| crystal | symmetry | case | theory | remark | result |
|---|---|---|---|---|---|
| amorphous HfO2 surface with OH at an areal density of 6.7 nm⁻² | - | surface Hf atom (bonded to 6 O, and to O of the adsorbate; 3.0 Å below the adsorbate-free surface's top heavy atom) beside intact adsorbed MeOH, at a coverage of 0.84/nm² | r²SCAN on r²SCAN+rVV10 geometries | one small patch, and a learned potential made the glass | Bader charge of Hf (ground state) 2.67 e; Bader charge of Hf (with the core hole, counting its charge) 2.82 e |
| hydroxylated α-cristobalite SiO2(101) (single silanols, 4.9 OH/nm²) | - | Hf atom (in C6H20GeHfN3O3; bonded to 3 N and O, and to O of the surface) of the adsorbed product of the step Ge-O-H* + Hf(NMe2)4 → Ge-O-Hf(NMe2)3* + HNMe2 (earlier: GeCl4 binds at O-H and loses Cl as HCl, then H2O replaces the grafted group's Cl with OH, releasing HCl (three times)), at a coverage of 0.61/nm² | r²SCAN on r²SCAN+rVV10 geometries | the product may have lower forms | Bader charge of Hf (ground state) 2.42 e; Bader charge of Hf (with the core hole, counting its charge) 2.45 e; adsorbate's gain of Bader electrons with the core hole (which overstates the charge transfer) 0.11 |
| monoclinic hafnium zirconate | Pc | V(O), polar orthorhombic phase, Hf and Zr in alternate (001) planes, charge +2, on the O site with 2 Hf at 2.04 to 2.14 Å and 1 Zr at 2.17 Å, atom: Hf with 6 O at 2.04 to 2.17 Å, 2.3 Å from the defect | r2SCAN | - | Bader charge of Hf (ground state) 2.60 e; change in the Bader charge of Hf (from the perfect crystal) -0.06 e |
| hydroxyl-covered (0001) face of alpha-Al2O3 bearing 15.3 bridged OH groups per square nanometre | - | Hf atom (in C12H27HfO3; bonded to 3 O, and to 3 O of the surface) of the adsorbed product of the step O-H* + Hf(OtBu)4 → O-Hf(OtBu)3* + tBuOH, at a coverage of 0.73/nm² | r²SCAN on r²SCAN+rVV10 geometries | the product may have lower forms | Bader charge of Hf (ground state) 2.64 e; Bader charge of Hf (with the core hole, counting its charge) 2.79 e; adsorbate's gain of Bader electrons with the core hole (which overstates the charge transfer) 0.30 |